Q: What does r²SCAN give for the (110) CoCrTi2 surface [P4/mmm] (10.4 Å thick film) (remark: doubtful)?
A: The density of states within about 0.2 eV of the Fermi level is 0.825 states/eV per atom, the spin polarisation near the Fermi level is -21.64 % and the largest spin moment on one atom is 3.176 μB.

Q: What does evGW0@r²SCAN give for Al4InSb5 [Imm2]?
A: The calculated band gap is 1.48 eV.

Task: estimate the HLE17 result for a neutral K vacancy (site 3 of 3) in RbK3Ag2Sb2 [Pm] (32-atom cell) (remark: doubtful).
Answer: net spin moment of the cell 1 μB

Task: estimate the BEEF-vdW result for Fe2La3Sb3O14 [R-3m] (remark: doubtful: it includes the strain energy of another functional's geometry).
Answer: formation energy -2.17 eV/atom

Task: estimate the r²SCAN+D3(BJ) result for Al7Ag5 [Pm].
Answer: density of states within about 0.4 eV of the Fermi level 0.304 states/eV per atom

Task: estimate the DFT-LDA result for SnVZrSe6 [Cm].
Answer: net magnetic moment 0.10 μB/atom

Task: estimate the r²SCAN result for the (100) AlTlPo2 surface [I4/mcm] (8.6 Å thick film).
Answer: surface energy 0.17 J/m2

Q: What does r²SCAN give for the (110) wolframite-type WNiO4 surface (10.6 Å thick film) (remark: not the ground state)?
A: The surface energy is 0.98 J/m2.

Task: estimate the mBEEF result for Ti at the Ta position (Ti_Ta) in IrTa3 [Pm-3n] (1 in every 24 substituted) (remark: doubtful: it includes the strain energy of another functional's geometry).
Answer: substitution energy -0.29 eV

Task: estimate the r²SCAN result for Na2LiSc6Nb3N12 [Fmm2].
Answer: formation energy -1.58 eV/atom

Q: What does DD-r²SCANH give for As at the O position (As_O) in 2H-AlCuO2 (1 in every 16 substituted)?
A: The calculated widest gap near the Fermi level is 1.114 eV, the calculated gap between filled and empty levels is 0.000 eV, the net spin moment of the cell is 1 μB and the largest spin moment on one atom is 0.243 μB.

Task: estimate the MS-PBEl result for a neutral vacancy on the Se sublattice (V_Se) (site 1 of 6) in Hf4SSe6Te [P3m1] (36-atom cell, μi = μi(pure element)) (remark: doubtful: it includes the strain energy of another functional's geometry).
Answer: formation energy 3.18 eV

Task: estimate the r²SCAN+SOC result for Ge at the Bi position (Ge_Bi) (site 2 of 4) in Bi9La2Sr [P4/mmm] (1 in every 18 substituted).
Answer: density of states within about 0.4 eV of the Fermi level 0.605 states/eV per atom

Q: What does HSE give for Pt3RuY4 [P4/mmm]?
A: The density of states within about 0.2 eV of the Fermi level is 0.377 states/eV per atom.

Q: What does PET-OMat-S (machine-learned potential) give for P at the Bi position (P_Bi) in LaGaSbBi [P21] (1 in every 8 substituted)?
A: The substitution energy is 0.06 eV.

Q: What does r²SCAN give for a neutral Bi-on-Zr antisite (next to 3 Bi, 2 Ga and 10 Zr) in Zr10Ga3Bi3 [P-62m] (32-atom cell, from the pure elements)?
A: The formation energy is 2.20 eV.

Task: estimate the HSE03 result for the (100) Au5Pd4 surface [I4/mmm] (4.3 Å thick film) (remark: doubtful).
Answer: density of states within about 0.2 eV of the Fermi level 0.379 states/eV per atom

Task: estimate the HSE result for PdKCsH4 [I-4m2].
Answer: calculated widest gap near the Fermi level 3.607 eV and calculated gap between filled and empty levels 3.607 eV

Task: estimate the r²SCAN result for Ge substituting for In in MgLaZn2In [I-4m2] (1 in 5).
Answer: lattice constant a 4.398 Å, lattice constant c 11.42 Å, mean distance from the doped site to its 4 nearest neighbours 2.660 Å and change in volume per atom -1.745 %

Task: estimate the HSE result for B6P5Sb [Cm].
Answer: calculated widest gap near the Fermi level 1.202 eV and calculated gap between filled and empty levels 1.202 eV

Q: What does r²SCAN+D3(BJ) give for a neutral vacancy on the S sublattice (V_S) (site 5 of 5) in Sn3TiS5Se3 [P1] (supercell size: 24 atoms)?
A: The density of states within about 0.4 eV of the Fermi level is 0.127 states/eV per atom.

Q: What does PBEsol+D3(BJ) give for Bi3Sb3O3AsS5 [Cmm2] (intermediate pair) (remark: doubtful: it includes the strain energy of another functional's geometry)?
A: The interaction energy of the pair (negative for attraction) is 0.860 eV.

Task: estimate the GGA-PBEsol result for the (10-10) AlMgCa surface [P-62m] (13.5 Å thick film) (remark: doubtful).
Answer: density of states within about 0.2 eV of the Fermi level 0.626 states/eV per atom

Q: What does r²SCAN give for the (100) KNOF2 surface [Pnma] (6.9 Å thick film)?
A: The surface energy is 0.22 J/m2.

Task: estimate the PBEsol+DMFT result for Ta2Ti3C5 [Immm].
Answer: largest lasting moment of a d shell in the paramagnet 0.032 μB, largest instantaneous moment of a d shell 1.497 μB and mass enhancement of the quasiparticles 1.045

Task: estimate the HSE result for the (100) Sr2Ba2P2O surface [I4/mmm] (12.1 Å thick film).
Answer: calculated band gap 0.35 eV

Q: What does PET-OMat-S (machine-learned potential) give for the (010) HgCd2Te3 surface [Pmn21] (13.8 Å thick film)?
A: The surface energy is 0.10 J/m2.

Q: What does HSE give for Ge at the Sb position (Ge_Sb) in Al2AsSb [C2/m] (1 in every 18 substituted)?
A: The substitution energy is 0.46 eV.

Q: What does EV93 give for a neutral vacancy on the Zn sublattice (V_Zn) (site 2 of 3) in Zn9Mg2Sr [C2/m] (supercell size: 36 atoms)?
A: The density of states within about 0.4 eV of the Fermi level is 0.299 states/eV per atom.

Task: estimate the GGA-PBEsol result for Mn at the Sc position (Mn_Sc) in Al2ScLa [Fm-3m] (1 in every 8 substituted).
Answer: density of states within about 0.4 eV of the Fermi level 0.546 states/eV per atom, spin polarisation near the Fermi level 0.88 %, net spin moment of the cell 4.293 μB and largest spin moment on one atom 3.950 μB

Task: estimate the PET-MAD-S 1.6 (machine-learned potential) result for LaW8C9 [R3m] (far pair).
Answer: interaction energy of the pair (negative for attraction) 0.058 eV

Q: What does r²SCAN give for the (111) In2Y6N surface [Fm-3m] (16.6 Å thick film)?
A: The work function is 3.57 eV.